{"formula": "SnGeSi6", "sg": "#8", "case": "ordered Cm structure with 67% unlike-atom pairs", "xc": "PET-OMat-S (machine-learned potential)", "configurational energy (P-42m ordering taken as zero) [meV/atom]": -4.712}